Relaxed structures from a DFT study of C2H2 adsorbed on Si-terminated Mo3Si(110) precovered with 11.8 N per nm²

They can include metastable forms and reference structures, such as a clean host or a free molecule. Learned potentials proposed many of the starting structures, and made any amorphous part.

A slab (Mo48N16Si24), relaxed in rev-vdW-DF2 with the first 32 atoms held:
88
Lattice="11.9807 0 0 -3.9936 11.2955 0 0 0 22.5" pbc="T T F"
Si 5.99 0 6
Si 9.984 1.412 6
Si 1.997 2.824 6
Si 5.99 4.236 6
Si -1.997 5.648 6
Si 1.997 7.06 6
Si 5.99 8.472 6
Si -1.997 9.884 6
Mo 0.499 0.706 6.865
Mo 3.494 0.706 6.865
Mo -0.499 3.53 6.865
Mo 8.486 3.53 6.865
Mo 4.493 6.354 6.865
Mo 7.488 6.354 6.865
Mo 0.499 9.178 6.865
Mo 3.494 9.178 6.865
Mo 7.987 0.706 7.729
Mo 5.99 2.118 7.729
Mo 3.994 3.53 7.729
Mo 1.997 4.942 7.729
Mo 0 6.354 7.729
Mo -1.997 7.766 7.729
Mo 7.987 9.178 7.729
Mo 5.99 10.589 7.729
Mo 1.498 2.118 8.594
Mo 10.483 2.118 8.594
Mo 6.489 4.942 8.594
Mo 9.485 4.942 8.594
Mo 2.496 7.766 8.594
Mo 5.491 7.766 8.594
Mo -1.498 10.589 8.594
Mo 1.498 10.589 8.594
Si 3.991 1.46 9.417
Si 7.99 2.777 9.409
Si -0.012 4.284 9.442
Si 7.982 7.07 9.45
Si 4.048 9.886 9.404
Si 7.955 11.259 9.432
Si 3.922 5.621 9.452
Si -0.028 8.468 9.488
Mo 6.579 0.746 10.312
Mo 5.478 3.474 10.329
Mo 9.501 0.606 10.409
Mo 1.43 6.276 10.38
Mo -1.439 6.405 10.385
Mo -2.533 9.091 10.386
Mo 2.545 3.604 10.517
Mo 6.555 9.162 10.62
Mo 1.951 0.726 10.98
Mo -0.053 2.24 11.04
Mo 7.935 4.899 11.018
Mo 5.912 6.255 11.017
Mo 3.974 7.798 11.041
Mo 2.001 9.212 11.033
Mo 9.835 3.457 11.09
Mo 0.032 10.744 11.052
N 8.188 9.216 12.005
Mo 4.506 2.132 12.067
Mo 7.445 2.159 12.141
Mo 4.33 10.503 12.129
Mo 8.472 7.28 12.248
Mo 7.619 11.07 12.345
Mo 3.413 5.288 12.393
N -1.522 6.577 12.429
N 5.237 8.751 12.432
Mo -0.466 8.285 12.467
Mo -0.044 5.17 12.593
N 2.993 3.303 12.783
Si 1.94 7.251 12.774
Si 1.629 2.304 12.969
Si 6.439 4.555 13.034
N 5.313 5.91 13.144
Si 1.877 10.63 13.121
N 4.401 0.234 13.218
N 1.562 0.569 13.243
N 9.239 2.879 13.222
N 8.057 5.357 13.181
N 1.486 8.879 13.24
Si 10.685 1.987 13.277
N 0.115 3.07 13.288
Si 6.164 7.526 13.319
Si -1.139 10.749 13.317
N 6.027 2.937 13.401
N 7.347 0.165 13.454
Si 9.604 4.588 13.518
N 1.801 5.656 13.521
N 10.722 0.37 13.824
N -1.27 9.156 13.878

A slab (Mo48N16Si24), relaxed in rev-vdW-DF2 with the first 32 atoms held:
88
Lattice="11.9807 0 0 -3.9936 11.2955 0 0 0 22.5" pbc="T T F"
Si 5.99 0 6
Si 9.984 1.412 6
Si 1.997 2.824 6
Si 5.99 4.236 6
Si -1.997 5.648 6
Si 1.997 7.06 6
Si 5.99 8.472 6
Si -1.997 9.884 6
Mo 0.499 0.706 6.865
Mo 3.494 0.706 6.865
Mo -0.499 3.53 6.865
Mo 8.486 3.53 6.865
Mo 4.493 6.354 6.865
Mo 7.488 6.354 6.865
Mo 0.499 9.178 6.865
Mo 3.494 9.178 6.865
Mo 7.987 0.706 7.729
Mo 5.99 2.118 7.729
Mo 3.994 3.53 7.729
Mo 1.997 4.942 7.729
Mo 0 6.354 7.729
Mo -1.997 7.766 7.729
Mo 7.987 9.178 7.729
Mo 5.99 10.589 7.729
Mo 1.498 2.118 8.594
Mo 10.483 2.118 8.594
Mo 6.489 4.942 8.594
Mo 9.485 4.942 8.594
Mo 2.496 7.766 8.594
Mo 5.491 7.766 8.594
Mo -1.498 10.589 8.594
Mo 1.498 10.589 8.594
Si 3.99 1.459 9.417
Si 7.99 2.777 9.409
Si -0.012 4.284 9.441
Si 7.982 7.069 9.45
Si 4.048 9.887 9.404
Si 7.954 11.259 9.431
Si 3.922 5.621 9.452
Si -0.028 8.468 9.488
Mo 6.579 0.747 10.312
Mo 5.478 3.474 10.327
Mo 9.501 0.606 10.409
Mo 1.43 6.275 10.379
Mo -1.439 6.405 10.386
Mo -2.533 9.091 10.387
Mo 2.546 3.604 10.515
Mo 6.555 9.161 10.62
Mo 1.95 0.725 10.981
Mo -0.053 2.24 11.04
Mo 7.934 4.899 11.018
Mo 5.912 6.254 11.018
Mo 3.974 7.799 11.04
Mo 2.001 9.213 11.033
Mo 9.835 3.455 11.089
Mo 0.032 10.744 11.051
N 8.187 9.217 12.005
Mo 4.506 2.133 12.066
Mo 7.445 2.159 12.142
Mo 4.33 10.503 12.13
Mo 8.47 7.28 12.247
Mo 7.618 11.07 12.345
Mo 3.411 5.289 12.391
N -1.524 6.58 12.431
N 5.237 8.75 12.432
Mo -0.467 8.287 12.47
Mo -0.045 5.173 12.596
N 2.993 3.304 12.781
Si 1.939 7.251 12.773
Si 1.629 2.306 12.969
Si 6.439 4.555 13.035
N 5.312 5.91 13.144
Si 1.877 10.63 13.121
N 4.403 0.236 13.216
N 1.562 0.571 13.243
N 9.238 2.879 13.223
N 8.056 5.358 13.183
N 1.486 8.879 13.24
Si 10.685 1.989 13.277
N 0.115 3.072 13.29
Si 6.163 7.525 13.319
Si -1.139 10.751 13.317
N 6.028 2.936 13.403
N 7.347 0.163 13.456
Si 9.604 4.588 13.51
N 1.799 5.656 13.521
N 10.723 0.371 13.824
N -1.268 9.159 13.881

A slab (Mo48N16Si24), relaxed in rev-vdW-DF2 with the first 32 atoms held:
88
Lattice="11.9807 0 0 -3.9936 11.2955 0 0 0 22.5" pbc="T T F"
Si 5.99 0 6
Si 9.984 1.412 6
Si 1.997 2.824 6
Si 5.99 4.236 6
Si -1.997 5.648 6
Si 1.997 7.06 6
Si 5.99 8.472 6
Si -1.997 9.884 6
Mo 0.499 0.706 6.865
Mo 3.494 0.706 6.865
Mo -0.499 3.53 6.865
Mo 8.486 3.53 6.865
Mo 4.493 6.354 6.865
Mo 7.488 6.354 6.865
Mo 0.499 9.178 6.865
Mo 3.494 9.178 6.865
Mo 7.987 0.706 7.729
Mo 5.99 2.118 7.729
Mo 3.994 3.53 7.729
Mo 1.997 4.942 7.729
Mo 0 6.354 7.729
Mo -1.997 7.766 7.729
Mo 7.987 9.178 7.729
Mo 5.99 10.589 7.729
Mo 1.498 2.118 8.594
Mo 10.483 2.118 8.594
Mo 6.489 4.942 8.594
Mo 9.485 4.942 8.594
Mo 2.496 7.766 8.594
Mo 5.491 7.766 8.594
Mo -1.498 10.589 8.594
Mo 1.498 10.589 8.594
Si 4.003 1.457 9.421
Si 7.988 2.773 9.412
Si 3.924 5.637 9.446
Si 7.983 7.064 9.429
Si 4.045 9.893 9.401
Si 7.959 11.246 9.437
Si -0.031 4.296 9.459
Si -0.008 8.476 9.483
Mo 6.574 0.749 10.313
Mo 5.487 3.468 10.337
Mo 9.509 0.587 10.394
Mo 1.389 6.307 10.428
Mo -1.495 6.463 10.352
Mo -2.509 9.097 10.362
Mo 2.541 3.598 10.463
Mo 6.656 9.092 10.673
Mo 1.975 0.729 10.981
Mo -0.043 2.216 11.015
Mo 7.945 4.898 11.04
Mo 4.025 7.817 11.008
Mo 2.015 9.173 11.043
Mo 9.826 3.456 11.096
Mo 5.952 6.263 11.066
Mo 0.061 10.735 11.056
N 8.333 9.245 12.016
Mo 7.439 2.122 12.148
Mo 4.506 2.161 12.093
Mo 3.53 5.247 12.149
Mo 4.346 10.517 12.114
Mo 7.675 11.057 12.334
Mo -0.129 5.097 12.363
N -1.575 6.612 12.367
Mo 8.356 7.303 12.506
Mo -0.418 8.257 12.497
N 5.111 8.737 12.555
Si 2.01 7.123 12.842
Si 1.671 2.329 12.927
N 3.004 3.391 12.87
Si 6.454 4.513 13.1
Si 1.906 10.613 13.111
N 4.436 0.23 13.203
N 1.595 0.586 13.239
N 9.259 2.834 13.208
N 0.122 3.077 13.187
N 8.07 5.242 13.21
N 5.298 5.846 13.217
N 1.571 8.838 13.184
Si 10.709 1.957 13.255
Si -1.109 10.758 13.305
N 7.36 0.193 13.432
Si 5.925 7.473 13.359
N 6.032 2.903 13.451
Si 9.619 4.532 13.581
N 10.774 0.352 13.819
N -1.184 9.167 13.885
N 7.409 7.737 14.057

A slab (C2H2Mo48N16Si24), relaxed in rev-vdW-DF2 with the first 32 atoms held:
92
Lattice="11.9807 0 0 -3.9936 11.2955 0 0 0 22.5" pbc="T T F"
Si 5.99 0 6
Si 9.984 1.412 6
Si 1.997 2.824 6
Si 5.99 4.236 6
Si -1.997 5.648 6
Si 1.997 7.06 6
Si 5.99 8.472 6
Si -1.997 9.884 6
Mo 0.499 0.706 6.865
Mo 3.494 0.706 6.865
Mo -0.499 3.53 6.865
Mo 8.486 3.53 6.865
Mo 4.493 6.354 6.865
Mo 7.488 6.354 6.865
Mo 0.499 9.178 6.865
Mo 3.494 9.178 6.865
Mo 7.987 0.706 7.729
Mo 5.99 2.118 7.729
Mo 3.994 3.53 7.729
Mo 1.997 4.942 7.729
Mo 0 6.354 7.729
Mo -1.997 7.766 7.729
Mo 7.987 9.178 7.729
Mo 5.99 10.589 7.729
Mo 1.498 2.118 8.594
Mo 10.483 2.118 8.594
Mo 6.489 4.942 8.594
Mo 9.485 4.942 8.594
Mo 2.496 7.766 8.594
Mo 5.491 7.766 8.594
Mo -1.498 10.589 8.594
Mo 1.498 10.589 8.594
Si 4.013 1.45 9.424
Si 8.016 2.789 9.415
Si 3.916 5.649 9.435
Si 7.983 7.078 9.448
Si 4.037 9.896 9.393
Si 7.955 11.247 9.423
Si -0.009 4.281 9.467
Si -0.013 8.462 9.501
Mo 6.579 0.767 10.292
Mo 5.502 3.476 10.332
Mo 9.482 0.619 10.395
Mo 2.567 3.532 10.378
Mo 1.42 6.248 10.443
Mo -1.463 6.413 10.372
Mo -2.52 9.101 10.394
Mo 6.551 9.185 10.629
Mo 1.984 0.707 10.994
Mo -0.065 2.164 11.007
Mo 7.917 4.906 11.032
Mo 5.905 6.292 10.985
Mo 3.953 7.852 11.044
Mo 1.99 9.249 11.086
Mo 0.087 10.755 11.075
Mo 9.865 3.525 11.169
N 8.173 9.236 12.001
Mo 4.519 2.182 12.11
Mo 7.411 2.179 12.148
Mo 3.515 5.219 12.106
Mo 4.329 10.569 12.13
Mo 8.364 7.302 12.242
N -1.684 6.705 12.388
Mo -0.503 8.321 12.424
N 5.181 8.795 12.443
Mo 7.628 11.084 12.364
N 1.616 5.783 12.556
N 2.99 3.372 12.847
Si 1.648 2.325 12.923
Mo -0.354 5.283 12.863
Si 1.988 7.501 12.91
Si 6.317 4.54 13.002
N 5.237 5.921 13.106
N 4.498 0.297 13.194
N 1.618 0.575 13.243
N 0.108 3.058 13.179
N 7.9 5.37 13.241
N 7.389 0.408 13.321
Si 10.69 1.999 13.295
N 9.195 2.829 13.299
Si 6.07 7.53 13.3
Si -1.035 10.799 13.335
Si 1.98 10.631 13.351
N 5.996 2.941 13.485
Si 9.312 4.507 13.618
N 10.767 0.393 13.859
N -0.999 9.208 13.934
N -1.281 5.049 14.43
C 2.266 8.125 14.666
C 2.195 9.463 14.826
H 2.467 7.459 15.514
H 2.361 9.907 15.818

A slab (C2H2Mo48N16Si24), relaxed in rev-vdW-DF2 with the first 32 atoms held:
92
Lattice="11.9807 0 0 -3.9936 11.2955 0 0 0 22.5" pbc="T T F"
Si 5.99 0 6
Si 9.984 1.412 6
Si 1.997 2.824 6
Si 5.99 4.236 6
Si -1.997 5.648 6
Si 1.997 7.06 6
Si 5.99 8.472 6
Si -1.997 9.884 6
Mo 0.499 0.706 6.865
Mo 3.494 0.706 6.865
Mo -0.499 3.53 6.865
Mo 8.486 3.53 6.865
Mo 4.493 6.354 6.865
Mo 7.488 6.354 6.865
Mo 0.499 9.178 6.865
Mo 3.494 9.178 6.865
Mo 7.987 0.706 7.729
Mo 5.99 2.118 7.729
Mo 3.994 3.53 7.729
Mo 1.997 4.942 7.729
Mo 0 6.354 7.729
Mo -1.997 7.766 7.729
Mo 7.987 9.178 7.729
Mo 5.99 10.589 7.729
Mo 1.498 2.118 8.594
Mo 10.483 2.118 8.594
Mo 6.489 4.942 8.594
Mo 9.485 4.942 8.594
Mo 2.496 7.766 8.594
Mo 5.491 7.766 8.594
Mo -1.498 10.589 8.594
Mo 1.498 10.589 8.594
Si 3.997 1.466 9.393
Si 7.974 2.782 9.412
Si -0.011 4.266 9.429
Si 3.944 5.631 9.44
Si 7.991 7.061 9.435
Si 4.031 9.893 9.418
Si -0.032 8.465 9.487
Si 7.97 11.286 9.455
Mo 6.51 0.772 10.339
Mo 9.481 0.616 10.396
Mo 5.455 3.507 10.404
Mo 1.437 6.244 10.352
Mo -1.415 6.371 10.385
Mo -2.532 9.071 10.371
Mo 2.539 3.658 10.483
Mo 6.557 9.152 10.596
Mo 1.972 0.753 11.041
Mo 7.972 4.909 11.011
Mo 5.949 6.254 11.008
Mo 1.983 9.2 11.023
Mo -0.008 10.741 11.05
Mo -0.033 2.286 11.112
Mo 9.879 3.444 11.092
Mo 3.969 7.772 11.061
N 8.195 9.196 11.973
Mo 7.478 2.173 12.099
N 2.454 2.465 12.13
Mo 4.339 10.498 12.133
Mo 3.488 5.283 12.317
Mo 8.532 7.274 12.26
Mo 7.548 11.033 12.277
Mo 4.501 2.348 12.383
N -1.493 6.521 12.432
Mo -0.444 8.233 12.438
N 5.237 8.739 12.439
Mo -0.029 5.098 12.602
Si 1.961 7.253 12.738
Si 6.505 4.568 13.037
N 5.38 5.907 13.149
Si 1.811 10.644 13.088
N 4.314 0.229 13.247
N 1.427 0.386 13.236
N 9.219 2.883 13.204
N 8.113 5.367 13.181
N 1.477 8.876 13.226
Si 10.607 1.921 13.284
N 0.064 2.932 13.344
Si 6.204 7.524 13.302
Si -1.198 10.653 13.332
N 7.293 0.15 13.418
N 1.893 5.613 13.412
N 6.207 2.94 13.466
Si 9.643 4.576 13.517
Si 1.587 2.132 13.599
N 10.561 0.275 13.735
N -1.281 9.046 13.871
C 3.807 3.276 14.295
C 2.692 2.777 14.89
H 4.523 3.827 14.92
H 2.476 2.928 15.953

A slab (C2H2Mo48N16Si24), relaxed in rev-vdW-DF2 with the first 32 atoms held:
92
Lattice="11.9807 0 0 -3.9936 11.2955 0 0 0 22.5" pbc="T T F"
Si 5.99 0 6
Si 9.984 1.412 6
Si 1.997 2.824 6
Si 5.99 4.236 6
Si -1.997 5.648 6
Si 1.997 7.06 6
Si 5.99 8.472 6
Si -1.997 9.884 6
Mo 0.499 0.706 6.865
Mo 3.494 0.706 6.865
Mo -0.499 3.53 6.865
Mo 8.486 3.53 6.865
Mo 4.493 6.354 6.865
Mo 7.488 6.354 6.865
Mo 0.499 9.178 6.865
Mo 3.494 9.178 6.865
Mo 7.987 0.706 7.729
Mo 5.99 2.118 7.729
Mo 3.994 3.53 7.729
Mo 1.997 4.942 7.729
Mo 0 6.354 7.729
Mo -1.997 7.766 7.729
Mo 7.987 9.178 7.729
Mo 5.99 10.589 7.729
Mo 1.498 2.118 8.594
Mo 10.483 2.118 8.594
Mo 6.489 4.942 8.594
Mo 9.485 4.942 8.594
Mo 2.496 7.766 8.594
Mo 5.491 7.766 8.594
Mo -1.498 10.589 8.594
Mo 1.498 10.589 8.594
Si 3.988 1.454 9.429
Si 7.973 2.76 9.406
Si 8.007 7.08 9.41
Si 4.04 9.891 9.412
Si 7.993 11.25 9.395
Si -0.011 4.309 9.49
Si 3.913 5.67 9.508
Si -0.019 8.451 9.49
Mo 9.501 0.618 10.326
Mo 6.569 0.707 10.333
Mo 5.493 3.452 10.324
Mo 2.546 3.572 10.448
Mo -1.503 6.44 10.392
Mo -2.496 9.103 10.42
Mo 6.592 9.22 10.518
Mo 1.419 6.29 10.578
Mo 1.93 0.701 10.997
Mo -0.091 2.202 11
Mo 7.949 4.871 10.991
Mo 5.975 6.241 10.978
Mo 1.988 9.219 11.024
Mo 9.797 3.431 11.118
Mo 4.041 7.933 11.104
Mo 0.011 10.754 11.06
Mo 4.505 2.172 12.115
N 6.12 7.995 12.114
Mo 7.621 10.913 12.057
Mo 7.442 1.97 12.222
Mo 8.264 7.404 12.186
Mo 3.562 5.198 12.301
Mo 4.7 10.74 12.255
N -1.695 6.687 12.421
Mo -0.349 5.163 12.47
Mo -0.615 8.365 12.527
N 2.929 3.348 12.828
N 1.63 5.788 12.759
Si 1.559 2.329 12.945
Si 2.069 7.455 12.896
Si 6.515 4.357 13.002
N 8.006 5.338 13.124
N 5.392 5.616 13.118
Si 1.923 10.737 13.055
N 4.397 0.272 13.181
Si 10.562 1.813 13.17
N 9.179 2.826 13.235
N -0.027 2.971 13.203
N 3.727 7.325 13.178
N 1.411 8.998 13.185
N 1.535 0.61 13.271
Si -1.15 10.821 13.364
N 10.319 0.134 13.468
N 7.342 0.219 13.538
N 6.018 2.811 13.495
Si 9.497 4.534 13.569
Si 5.419 7.306 13.578
N -1.236 9.25 13.997
C 7.825 7.962 14.257
C 6.599 7.894 14.85
H 8.696 8.254 14.867
H 6.423 8.122 15.904

A slab (Mo48N16Si24), relaxed in rev-vdW-DF2 with the first 32 atoms held:
88
Lattice="11.9807 0 0 -3.9936 11.2955 0 0 0 22.5" pbc="T T F"
Si 5.99 0 6
Si 9.984 1.412 6
Si 1.997 2.824 6
Si 5.99 4.236 6
Si -1.997 5.648 6
Si 1.997 7.06 6
Si 5.99 8.472 6
Si -1.997 9.884 6
Mo 0.499 0.706 6.865
Mo 3.494 0.706 6.865
Mo -0.499 3.53 6.865
Mo 8.486 3.53 6.865
Mo 4.493 6.354 6.865
Mo 7.488 6.354 6.865
Mo 0.499 9.178 6.865
Mo 3.494 9.178 6.865
Mo 7.987 0.706 7.729
Mo 5.99 2.118 7.729
Mo 3.994 3.53 7.729
Mo 1.997 4.942 7.729
Mo 0 6.354 7.729
Mo -1.997 7.766 7.729
Mo 7.987 9.178 7.729
Mo 5.99 10.589 7.729
Mo 1.498 2.118 8.594
Mo 10.483 2.118 8.594
Mo 6.489 4.942 8.594
Mo 9.485 4.942 8.594
Mo 2.496 7.766 8.594
Mo 5.491 7.766 8.594
Mo -1.498 10.589 8.594
Mo 1.498 10.589 8.594
Si 3.991 1.461 9.395
Si 7.985 2.772 9.41
Si -0.02 4.261 9.437
Si 3.934 5.619 9.434
Si 7.992 7.063 9.441
Si 4.031 9.894 9.415
Si -0.033 8.473 9.493
Si 7.985 11.278 9.469
Mo 6.526 0.768 10.342
Mo 1.415 6.262 10.349
Mo 9.491 0.608 10.412
Mo 5.496 3.485 10.357
Mo -1.433 6.377 10.372
Mo -2.532 9.079 10.378
Mo 2.525 3.617 10.453
Mo 6.554 9.145 10.607
Mo 7.961 4.887 11.021
Mo 5.952 6.248 10.998
Mo 1.986 9.187 11.028
Mo 1.989 0.851 11.141
Mo -0.045 2.244 11.086
Mo 9.861 3.436 11.098
Mo 3.974 7.761 11.054
Mo 0.01 10.765 11.07
N 8.195 9.192 11.985
Mo 7.514 2.116 12.129
Mo 4.331 10.479 12.118
Mo 4.603 2.252 12.243
Mo 3.475 5.265 12.237
N 2.65 2.567 12.286
Mo 8.511 7.262 12.261
Mo 7.577 11.037 12.314
N -1.5 6.509 12.413
Mo -0.443 8.215 12.429
Mo -0.026 5.073 12.54
N 5.228 8.724 12.45
Si 1.946 7.202 12.753
Si 6.464 4.518 13.018
N 5.354 5.871 13.124
Si 1.836 10.608 13.107
N 1.457 0.399 13.203
N 9.235 2.876 13.226
N 0.114 2.958 13.23
N 8.086 5.34 13.179
N 1.491 8.838 13.228
N 4.339 0.186 13.255
Si 10.646 1.942 13.28
Si 6.181 7.488 13.293
Si -1.186 10.639 13.337
N 7.306 0.158 13.415
N 1.947 5.543 13.415
N 6.052 2.913 13.475
Si 9.635 4.579 13.539
Si 1.638 2.173 13.732
N 10.64 0.311 13.785
N -1.287 9.031 13.861
